DFT results

PBEsol on HSE06 geometries run on diamond cubic Si [Fd-3m], interstitial C next to interstitial H, charge 0, spin 1/2, about C1 symmetry, nucleus: Si with 4 Si at 2.36 to 2.43 Å, 5.69 Å from the atom with the most spin (remark: the isotropic part lacks core polarization) finished: isotropic ²⁹Si hyperfine coupling a = -64.1 MHz, axial ²⁹Si hyperfine coupling b (A∥ = a + 2b) = -4.18 MHz
detailed balance with unit sticking on RPBE//rev-vdW-DF2 run on Al(CH3)2Cl/Al3Ta(110) (Al-terminated) (remark: the same calculation in rev-vdW-DF2 missed its lab check on binding energies) finished: log10 of the desorption rate constant in s⁻¹ (200 °C) = 12.1, log10 of the desorption rate constant in s⁻¹ (300 °C) = 13.1, log10 of the desorption rate constant in s⁻¹ (400 °C) = 13.7
r²SCAN+rVV10 run on Hf0.5Zr0.5O2 in the orthorhombic Pbcn structure with 6.25% Sc on the cation sublattice and 1.56% charge-compensating vacancies on the O sublattice, stress-free, one quasi-random Hf15Zr15Sc2O63 cell finished: mean Bader charge of Sc = 2.12 e, mean Bader charge of Hf = 2.73 e, mean Bader charge of Zr = 2.70 e, mean Bader charge of O = -1.36 e
HSE06 on r²SCAN+rVV10 geometries run on wurtzite-structure Al0.75Sc0.25N with 12.5% cation-site occupancy by zirconium and 4.17% charge-compensating metal-site vacancies, stress-free, one quasi-random Al28Sc12Zr6N48 cell, uniform polarization reversal through the layered hexagonal structure finished: theoretical band gap (at the transition state) = 2.90 eV
RPBE run on cubic RuAl [Pm-3m], in shear on (123) along [11-1], other stresses relaxed (remark: not checked against measurements; in r2SCAN an instability sets in before the peak) finished: engineering shear strain at the peak stress = 24.5 %
r²SCAN+rVV10 run on free-standing (100) slab of cubic (Fm-3m) ZrO2 with 2 cation layers, bare, held to its symmetry (remark: not checked against measurements; keeps its phase only while its symmetry is held) finished: mean bond length of O bound to 2 cations (at the surface) = 2.10 Å, mean Bader charge of O bound to 2 cations (at the surface) = -1.25 e
r²SCAN+rVV10 with HSE06 band edges run on wurtzite CdSe [P63mc], interstitial W (remark: a lower state may be missing; a further charge may be stable) finished: highest stable charge = 3 e, lowest stable charge = 1 e
ωB97M-V without VV10//ωB97X-D3(BJ) run on gaseous ZrCl3(OEt), name: trichloro(ethoxo)zirconium finished: dipole moment = 3.69 D